DFT results

* formation of CH2CC* and CH* from CH2C(C)CH* on ruthenium (0001) precovered with CN at an areal density of 3.9 × 10¹⁴ cm⁻², cell cross-section 1.02 nm^2: rev-vdW-DF2 (remark: this method missed its lab check on clean surfaces' barriers) ETS − EIS, with the adsorbed reactant as initial state 0.72 eV, ΔETS relative to the clean surface (gas-phase reference for both) 0.49 eV
* reaction Ti(cyclo[CCHCHCHCH])* → Ti* + cyclo[CCHCHCHCH]* on Si-terminated C54-TiSi2(111) precovered with 2.2 Ti(Cp) per nm², cell cross-section 1.82 nm^2: r2SCAN+rVV10//rev-vdW-DF2 (remark: the same calculation in rev-vdW-DF2 missed its lab check on clean surfaces' barriers; only an estimate, as no saddle converged) ETS − EIS, with the adsorbed reactant as initial state 1.95 eV
* the reaction SiBr(CH3)3* → SiBr(CH3)2* + CH3* on Mo(110): optB88-vdW//rev-vdW-DF2 (remark: the same calculation in rev-vdW-DF2 missed its lab check; the path may rise further; only an estimate, as no saddle converged; further bonds break past the saddle; the top lies below the separated reactants or products) ETS − EIS, with the adsorbed reactant as initial state 0.36 eV, transition-state energy relative to the gas-phase reactant -0.52 eV
* reaction Al(CH3CH(CH2)CH3)2(EtCp)* → Al(CH3CH(CH2)CH3)(EtCp)* + CH3CH(CH2)CH3* on Al-terminated RuAl(100): RPBE//rev-vdW-DF2 ETS − EIS, with the adsorbed reactant as initial state 0.61 eV, transition-state energy relative to the gas-phase reactant 0.69 eV
* NH2(ads) → NH(ads) + H(ads) on Ir(111) with a preadsorbed NH density of 5.8 nm⁻², cell cross-section 1.03 nm^2: rev-vdW-DF2 (remark: this method missed its lab check on clean surfaces' barriers) ETS − EIS, with the adsorbed reactant as initial state 1.23 eV, transition-state energy relative to the separately adsorbed products 1.24 eV, ΔETS relative to the clean surface (gas-phase reference for both) 0.86 eV
* H-transfer step from adsorbed NH3 to the Cu(111) surface, NH3* → NH2* + H*: rev-vdW-DF2 (remark: this method missed its lab check) ETS − EIS, with the adsorbed reactant as initial state 1.65 eV, transition-state energy relative to the gas-phase reactant 0.97 eV
* the reaction MoO2I* → MoO2* + I* on Si-terminated tetragonal MoSi2(112): RPBE//rev-vdW-DF2 (remark: the surface itself rearranges) ETS − EIS, with the adsorbed reactant as initial state 0.03 eV
* H-transfer step from adsorbed CH2NH2 to the Rh(111) surface, CH2NH2* → CH2NH* + H*: optB88-vdW//rev-vdW-DF2 (remark: the same calculation in rev-vdW-DF2 missed its lab check) ETS − EIS, with the adsorbed reactant as initial state 1.33 eV